| formula | system | functional | remark | result |
|---|---|---|---|---|
| interstitial O near the interface of amorphous Al2O3 on amorphous In3GaZn2O8 | 2.2 Å into the amorphous Al2O3 from interface 1, bonded to 1 Al + 1 In + 1 O at charge +2, bonded to 2 Al + 1 In at charge -2 | HSE06 | one site in one model; the defect moves or rebonds away from this site; not converged with the cell's size; its depth differs with its charge; this method missed its lab check | effective electron correlation energy, U_eff, of the defect in charge state -1 0.05 eV |
| hafnium substituting for aluminum near the interface of amorphous HfO2 on amorphous Al2O3 | 5-coordinated site (all O) in amorphous Al2O3, 1.1 Å away from interface 1 | TASK | one site in one model; not converged with the cell's size; the same calculation in HSE06 missed its lab check | effective electron correlation energy, U_eff, of the defect in charge state 0 -1.10 eV |
| near-interface O vacancy in interface model 3 of SiO2 on Si(001) | 2-coordinated site (all Si) in amorphous SiO2, 0.4 Å away from interface 1 | r2SCAN | one site in one model; the same calculation in HSE06 missed its lab check | effective electron correlation energy, U_eff, of the defect in charge state +1 -2.69 eV |
| interstitial H near the interface of SiO2 on the polar faces of GaN | 1.5 Å into the amorphous SiO2 from interface 1, the Ga face, (0001), of GaN against SiO2, bonded to 1 O at charge +1, bonded to 1 Ga at charge -1 | r2SCAN | one site in one model; the H stays a proton, with its electrons on the stack's own atoms; the same calculation in HSE06 missed its lab check | effective electron correlation energy, U_eff, of the defect in charge state 0 -0.80 eV |
| near-interfacial aluminum vacancy in the Al2O3/Al0.25Ga0.75N(0001) system | 3.4 Å into Al0.25Ga0.75N from interface 1, Ga-face Al0.25Ga0.75N (0001) / Al2O3, 4-fold N coordination | r2SCAN | one site in one model; the same calculation in HSE06 missed its lab check | effective electron correlation energy, U_eff, of the defect in charge state -1 0.48 eV; effective electron correlation energy, U_eff, of the defect in charge state -2 0.59 eV |
| interstitial oxygen in amorphous gallium zinc oxide (Ga:Zn = 5:1) | site hosting a peroxo group at defect charge 0, one O having Ga and Zn neighbors at 2.00 and 2.32 Å respectively, its partner two Ga at 1.89 and 1.93 Å | HSE06 (relaxed in HSE06) | a learned potential made the glass; not checked against measurements, and a related check on crystals missed; one site in one model | U_eff -0.46 eV |
| interstitial H near the interface of orthorhombic HfO2(100) on amorphous SiO2 | 1.5 Å into the amorphous SiO2 from interface 2, bonded to 1 O at charge +1, bonded to 1 Hf + 1 Si at charge -1 | HSE06 | one site in one model; the H stays a proton, with its electrons on the stack's own atoms; its depth differs with its charge; this method missed its lab check | effective electron correlation energy, U_eff, of the defect in charge state 0 -3.51 eV |
| H interstitial defect in the vicinity of the orthorhombic Hf0.5Zr0.5O2(100)/a-Al2O3 interface | interface 1, 6.4 Å deep in orthorhombic Hf0.5Zr0.5O2, binds 1 O when in charge state +1 and 1 Hf + 2 Zr when in charge state -1 | HISS | one site in one model; the H stays a proton, with its electrons on the stack's own atoms; the same calculation in HSE06 missed its lab check | effective electron correlation energy, U_eff, of the defect in charge state 0 -2.78 eV |
| a-ZrO2/a-SiO2 interface with a nearby oxygen vacancy | 4-coordinated site (all Zr) in amorphous ZrO2, 3.0 Å away from interface 2 | TASK | one site in one model; a lower structure may be missing; the same calculation in HSE06 missed its lab check | effective electron correlation energy, U_eff, of the defect in charge state +1 -0.68 eV |
| interstitial oxygen close to the interface of SiO2 with the (11-20) face of 4H-SiC | depth of 1.0 Å in amorphous SiO2 from interface 2, 2 Si neighbor(s) in charge state +2, 2 Si neighbor(s) in charge state -2 | HISS | one site in one model; includes a wider rearrangement of the stack; the defect moves or rebonds away from this site; its depth differs with its charge; the same calculation in HSE06 missed its lab check | effective electron correlation energy, U_eff, of the defect in charge state +1 0.00 eV |
| nitrogen substituting for oxygen near the interface of amorphous SiO2 on amorphous InGaZnO4 | 2-coordinated site (all Si) in amorphous SiO2, 5.5 Å away from interface 1 | TASK | one site in one model; not converged with the cell's size; the same calculation in HSE06 missed its lab check | effective electron correlation energy, U_eff, of the defect in charge state +1 -0.39 eV |
| an Al vacancy near the interface of SiO2 on the polar faces of Al0.25Ga0.75N | 0.6 Å into the Al0.25Ga0.75N from interface 1, the metal face, (0001), of Al0.25Ga0.75N against SiO2, at a site bonded to 3 N + 1 O | HISS | one site in one model; the defect moves or rebonds away from this site; includes a wider rearrangement of the stack; not converged with the cell's size; the same calculation in HSE06 missed its lab check | effective electron correlation energy, U_eff, of the defect in charge state +3 1.08 eV |
| P on In's site near the interface of Al2O3 on In-terminated InP(001) | 0.9 Å into the InP from interface 1, the upper cation-terminated (001) face of InP against Al2O3, at a site bonded to 2 O + 2 P | TASK | one site in one model; includes a wider rearrangement of the stack; a charge may be bound only by the small cell; the same calculation in HSE06 missed its lab check | effective electron correlation energy, U_eff, of the defect in charge state +1 -0.98 eV |
| interstitial O near the interface of amorphous Al2O3 on amorphous InGaZn4O7 | 5.1 Å into the amorphous Al2O3 from interface 1, bonded to 3 Al at charge 0, bonded to 3 Al at charge -2 | HISS | one site in one model; the defect moves or rebonds away from this site; not converged with the cell's size; the same calculation in HSE06 missed its lab check | effective electron correlation energy, U_eff, of the defect in charge state -1 -0.14 eV |
| O vacancy near the interface between amorphous Al2O3 and monolayer MoS2, Al2O3 on top | 3-coordinated site (all Al) in amorphous Al2O3, 4.8 Å away from interface 2 | HISS | one site in one model; a lower structure may be missing; the same calculation in HSE06 missed its lab check | effective electron correlation energy, U_eff, of the defect in charge state +1 0.11 eV |
| interstitial H in the near-interface region of a pseudomorphic Al0.5Ga0.5N/GaN(0001) heterostructure | N-face (000-1) GaN/Al0.5Ga0.5N interface 2, 5.1 Å on the GaN side, bonded to 1 N in charge state +1, to 3 Ga in charge state -1 | TASK | one site in one model; its depth differs with its charge; the same calculation in HSE06 missed its lab check | effective electron correlation energy, U_eff, of the defect in charge state 0 -2.00 eV |
| interstitial H near the Al2O3/Si(001) interface | 0.2 Å into the amorphous Al2O3 from interface 1, the upper (001) face of Si against Al2O3, bonded to 1 O at charge +1, bonded to 1 Si at charge -1 | HSE06 | one site in one model; includes a wider rearrangement of the stack; its rebonding leaves an atom further out short of a bond; not converged with the cell's size; its depth differs with its charge; this method missed its lab check | effective electron correlation energy, U_eff, of the defect in charge state 0 -0.62 eV |
| interstitial O near the Al2O3–GaAs(001) interface (Ga-terminated GaAs) | 0.5 Å into the GaAs from interface 2, the lower cation-terminated (001) face of GaAs against Al2O3, bonded to 1 As + 1 Ga at charge 0, bonded to 1 Al + 2 Ga at charge -2 | r2SCAN | one site in one model; its depth differs with its charge; the same calculation in HSE06 missed its lab check | effective electron correlation energy, U_eff, of the defect in charge state -1 -1.36 eV |